Simulation summary

(110)-oriented BiNa2Rb surface (Fm-3m), thickness t = 11.3 Å by DFT (r2SCAN) => surface energy 0.3 J/m2
HfZnN2 (R-3m) by DFT-PBEsol => calculated band gap 1.2 eV
CrBaS2 (P4/nmm), Al_Cr center, substituted fraction x = 1/8 by DFT-PBEsol (remark: doubtful: the moment doesn't fit the electron count, so bands are partly filled on this k-mesh) => net spin moment of the cell 3.222 μB, largest spin moment on one atom 3.186 μB
(110)-oriented ZnRu2W surface (Fm-3m), thickness t = 6.4 Å by vdW-DF3-opt1 (remark: doubtful) => density of states within about 0.2 eV of the Fermi level 0.915 states/eV per atom
HfAu4 (Fmmm) by DFT (r2SCAN) => lattice constant a 5.026 Å, lattice constant b 5.028 Å, lattice constant c 14.38 Å, density 17.67 g/cm³, mean distance to the nearest neighbour 2.856 Å, mean distance from Au to its 10 nearest neighbours 2.893 Å
SnW2NbS8 (P3m1), neutral V_W center (site 2 of 2), 36 atoms per supercell, pure elements as reference by rev-vdW-DF2 (remark: doubtful: it includes the strain energy of another functional's geometry) => formation energy 5.1 eV
Fe3GeTe2 (P63/mmc), nanosheet, 2L by rVV10 => magnetic moment 1.1 μB/atom
Al2GaInP4 (I-4), Si_Al center (site 2 of 2), substituted fraction x = 1/10 by optB88-vdW (remark: doubtful: it includes the strain energy of another functional's geometry) => substitution energy 2.3 eV